r²SCAN gives V₃W₂ in Fmmm, orthorhombic a calculated band gap of 0.00 eV. r²SCAN gives Rb₂SF₄Br₂ in I4/mmm, tetragonal (remark: doubtful) a hole mass (harmonic mean over directions) of 0.609 m_e. HSE06 predicts that SrPtZn₂ in R3̄m, rhombohedral (on the lattice of SrPtAl2) has a calculated band gap of 0.00 eV. GGA-PBEsol gives Be₂SnSiAs₄ in I4̄, tetragonal (+0.8% biaxial strain in the (110) plane) (remark: without LO-TO splitting) a highest zone-center phonon frequency of 551 cm-1.